First-principles data

According to PBEsol+SOC, Co substituting for Ni in O1-NiO2 (P-3m1) (1 in 18) has a net spin magnetisation per cell of 0.995 Bohr magnetons, a max. atomic spin moment m_s of 0.615 Bohr magnetons and a magnitude of the largest atomic orbital magnetic moment of 0.004 Bohr magnetons.
According to DFT-r2SCAN, the (11-20) surface of KBiSeTe (R3m) (10.9 Å film) has an ionisation energy of 4.55 eV.
According to DFT-HSE06, FeHgO (C2/m) has a net spin moment of 1.25 μ_B/atom.
At the DFT-r2SCAN level, Fe_W (next to 6 S) in WSSe (P-6m2) (sublattice concentration 1/8) shows a net spin magnetisation per cell of 2.064 Bohr magnetons and a max. atomic spin moment m_s of 2.569 Bohr magnetons.
According to r2SCAN+D3(BJ)-ATM+SOC, a (11-20)-oriented surface of ThNa₂F₆ (P-31m) (11.3 Å thick film) has a conduction band minimum below the vacuum level of 1.54 eV.
According to r2SCAN+rVV10, Ge_Al in AlZn₂Au₄Mg (R-3m) (sublattice concentration 1/4) has a near-Fermi-level density of states (DOS, window half-width ≈ 0.4 eV) of 0.246 states/eV per atom.
According to HSE06@PBE, a two-dimensional structure of Pb₄S₂TeSe (remark: doubtful) has an ionisation energy of 4.58 eV.
At the HSEsol level, neutral V_S (site 3 of 6) in PtSnS₃Te (Cm) (calculated in a cell of 24 atoms) shows a near-Fermi-level density of states (DOS, window half-width ≈ 0.4 eV) of 0.077 states/eV per atom.
According to SCAN+rVV10, Ni_Rh in Rh₃Ca₂P (R-3m) (sublattice concentration 1/12) has a near-Fermi-level density of states (DOS, window half-width ≈ 0.4 eV) of 0.464 states/eV per atom.
At the DFT-HSE06 level, Sn substituting for Ca in CaMnF6 (R-3) (1 in 4) (remark: doubtful: it includes the strain energy of another functional's geometry) shows an energy of substitution of 3.44 eV.
According to DFT-PBEsol, a (11-20) surface slab of AlCu₂Co (thickness ~8 Å, In replacing the outermost Al atoms) has a net spin moment of 0.32 μ_B/atom.
At the PET-OMat-S (machine-learned potential) level, Ir₂BaB₂ (I4/mmm) shows an E_form of -0.49 eV atom⁻¹.
At the DFT-HSE06 level, Ag_Pd in Ga₂PdRhLa (I-4m2) (sublattice concentration 1/5) shows a near-Fermi-level density of states (DOS, window half-width ≈ 0.4 eV) of 0.491 states/eV per atom.
According to MS-PBEl, a (101)-oriented surface of PdTi₄ (I4/mmm) (9.1 Å thick film) (remark: doubtful: it includes the strain energy of another functional's geometry) has a surface formation energy of 1.99 J/m^2.
According to PET-OMat-S (machine-learned potential), neutral V_N in InZr₄N₂ (Cmcm) (pure-element reservoirs, 28-atom supercell) has a formation energy of 3.97 eV.
According to DFT-HSE06, Zn_Si in Ta₂Si (ditantalum silicide) (I4/mcm) (sublattice concentration 1/8) (remark: doubtful: it includes the strain energy of another functional's geometry) has an energy of substitution of 1.72 eV.
At the DFT-HSE06 level, a (010)-oriented surface of NbHf₃VC₅ (Imm2) (6.7 Å thick film) shows a WF of 3.65 eV.
According to BEEF-vdW, neutral Nᵢ in RhMnAsO (P4/nmm) (pure-element reservoirs, 32-atom supercell) (remark: doubtful: it includes the strain energy of another functional's geometry) has a formation energy of 2.27 eV.
At the DFT-r2SCAN level, As_Si in Ni₂Ta₂GeSi (Pmc2₁) (sublattice concentration 1/4) shows a near-Fermi-level density of states (DOS, window half-width ≈ 0.4 eV) of 0.510 states/eV per atom.
At the LAK level, Cd_Zn in stannite SnZnAg₂Te₄ (sublattice concentration 1/4) shows a calculated energy gap between occupied and unoccupied states of 0.163 eV.
At the DFT-HSE06 level, the (11-20) surface of FrLuSe2 (R-3m) (8.2 Å film) shows a mean nearest-neighbour distance of 2.958 Å, a geometric slab thickness excluding atomic radii of 7.455 Å and a shortest interatomic distance d_min of 2.662 Å.
According to SevenNet-0 (machine-learned potential), Ag₅Ti (P4/mmm) has a shear modulus (VRH average) of 16.79 GPa, a Young's modulus (Voigt–Reuss–Hill average) of 47.60 GPa, a single-crystal elastic constant C11 of 111.5 GPa, a single-crystal elastic constant C12 of 81.63 GPa, a single-crystal elastic constant C13 of 89.71 GPa and a single-crystal elastic constant C33 of 121.0 GPa.
According to HISS, a (100)-oriented surface of SnFr₂I₄ (I4/mmm) (6.1 Å thick film) has a calculated electronic band gap of 2.53 eV.
At the MACE-MPA-0 (machine-learned potential) level, RuPdGaAl (F-43m) shows a shear modulus (VRH average) of 69.67 GPa, a Young's modulus (Voigt–Reuss–Hill average) of 186.5 GPa, a single-crystal elastic constant C11 of 260.7 GPa, a single-crystal elastic constant C12 of 158.6 GPa, a single-crystal elastic constant C44 of 85.78 GPa and an isotropic Poisson ratio (VRH) of 0.339.
At the DFT-r2SCAN level, Ir_Si in Ti₅Si₃ (pentatitanium trisilicide) (P6₃/mcm) (sublattice concentration 1/12) shows a near-Fermi-level density of states (DOS, window half-width ≈ 0.4 eV) of 0.725 states/eV per atom.
At the DFT-r2SCAN level, BiSnAg₆ (P4/mmm) shows an atomic volume of 19.6 Å3/atom.
According to DFT-HSE06, Cu₂BeI₄ (I-42m) has a calculated direct band gap of 3.655 eV and a directional harmonic mean hole mass ⟨1/m_h*⟩⁻¹ of 0.648 m₀.
At the DFT-PBEsol level, MgWO₄ (magnesium wolframate) (I4₁/a) (remark: doubtful: the cell is unstable against strain in DFT) shows a single-crystal elastic constant C11 of 143.7 GPa, a single-crystal elastic constant C12 of 94.75 GPa, a single-crystal elastic constant C13 of 79.79 GPa, a single-crystal elastic constant C33 of 138.4 GPa and a single-crystal elastic constant C44 of 3.85 GPa.
According to MS1, the (001) surface of Sc2InN (Cmcm) (6.7 Å film) has a WF of 3.31 eV.
At the DFT-HSE06 level, a (001)-oriented surface of CuBaBSe₃ (C2/m) (7.1 Å thick film) shows a calculated direct band gap of 2.002 eV.
At the GFN1-xTB (tight binding) level, neutral V_Ge (3-fold site) in Ge₂Si₅C₅ (P3m1) (calculated in a cell of 48 atoms) shows a near-Fermi-level density of states (DOS, window half-width ≈ 0.4 eV) of 0.177 states/eV per atom.
According to rVV10, a two-dimensional structure of AlOCl (aluminum chloride oxide) (Pca2₁) (2-layer-thick film) has a directional harmonic mean hole mass ⟨1/m_h*⟩⁻¹ of 1.382 m₀.